First-principles data

Ru [P6_3/mmc, #194], pair of off-center substitutional F atoms on Ru sites, supercell, N_sites = 96 / RPBE on rescaled r²SCAN geometries (remark: not checked against measurements; may include binding to the vacancy beside F; the two sharing one site, which wasn't tried, may be lower; only an order of magnitude, with no vibrational entropy) / log₁₀ K_pair at 100 °C (dilute-limit equilibrium ratio of pair concentration to the product of isolated-solute concentrations, all per host atom) 19.7 / log₁₀ K_pair at 400 °C (dilute-limit equilibrium ratio of pair concentration to the product of isolated-solute concentrations, all per host atom) 10.9
Mo [Im-3m], Ta-N pair (Ta on Mo's site and interstitial N), 108-site supercell / RPBE on rescaled r²SCAN geometries (remark: not checked against measurements; only an order of magnitude, with no vibrational entropy) / log₁₀ K_pair at 100 °C (dilute-limit equilibrium ratio of pair concentration to the product of isolated-solute concentrations, all per host atom) 3.8 / log₁₀ K_pair at 400 °C (dilute-limit equilibrium ratio of pair concentration to the product of isolated-solute concentrations, all per host atom) 2.4